Computed values

tetragonal Sr2TiSnO6 (I4/m), at 8 GPa
functional: HSE06
theoretical band gap: 4.85 eV

orthorhombic PbTi3O8 (Cmmm)
functional: PBE+U
theoretical smallest direct gap: 1.303 eV